Calculated properties

At the DD-RSH-CAM with spin-orbit coupling level, K2PaF7 (space group No. 15) shows a computed excess of the least direct gap over the band gap by DD-RSH-CAM of 0.00 eV. According to r²SCAN+rVV10, zinc-blende GaSb (space group F-43m) has a density of 5.58 g/cm³, an energy above competing phases of -204 meV/atom and a cohesive energy of 3.11 eV/atom. In experiments on it, the density is 5610 kg/m³, or 5.61 g/cm³ (zincblende, 298 K) and the cohesive energy is 2.96 eV per atom (heats of formation). At the r2SCAN level, ZrNbC2 (space group No. 166) shows a resistivity at 300 K of a square wire 8 nm wide in r2SCAN, with any correction for spin-orbit coupling of 35.0 μΩ cm, a Drude lifetime of the electrons at 300 K in r2SCAN, with any correction for spin-orbit coupling of 6.6 fs, a phonon-limited resistivity at 77 K by Ziman's formula in r2SCAN, with any correction for spin-orbit coupling of 2.10 μΩ cm, a plasma energy in r2SCAN, with any correction for spin-orbit coupling of 5.69 eV, a rise of the phonon-limited resistivity with temperature at 300 K in r2SCAN, with any correction for spin-orbit coupling of 0.449 % per K and a ratio of the highest to the lowest resistivity by direction in r2SCAN, with any correction for spin-orbit coupling of 1.19. At the r²SCAN with the coupling to phonons level, KCu4Se3 (space group No. 123) shows a Sommerfeld coefficient γ in r2SCAN, with any correction for spin-orbit coupling of 9.47 mJ/(mol K²). At the r2SCAN level, the (041) face of Mg2CdIn5 (space group No. 55) shows a surface energy of 0.4 J/m². According to r2SCAN, MnPtZn2 (space group No. 59) has a bulk modulus of 140 GPa. According to r2SCAN, Hf5NbC6 (space group No. 12) has a ratio of the second-greatest to the greatest of the three principal plasma energies of 0.99, a share of sunlight that a flat surface absorbs of 54 %, a transmittance of daylight through a film 200 nm thick of 0.00 %, a plasmonic quality −ε1/ε2 at 555 nm of 0.00, a reflectance at 555 nm of 41 % and a contrast of the reflectance between polarisations at 555 nm of 0 points. At the r²SCAN's bands with HSE06's correction to the gap (with spin-orbit coupling) level, chalcopyrite CuAlS2 (temperature: 900, carriers: electrons, doping: 19) shows a computed band gap with spin-orbit coupling of 3.16 eV. In experiments on CuAlS2 (chalcopyrite, I-42d), the band gap is 3.49 eV (direct). According to r2SCAN, the (211) face of Sc4MgIn3 (space group No. 139) has a surface energy of 1.3 J/m². At the r2SCAN level, ScHf2Sn (space group No. 123) shows a bulk modulus of 98 GPa. According to r2SCAN, CaNiSiN (space group No. 129) has a shear modulus of 64 GPa and a Young's modulus of 165 GPa. According to r2SCAN, KLaSiSe4 (space group No. 4) has a bulk modulus of 20 GPa.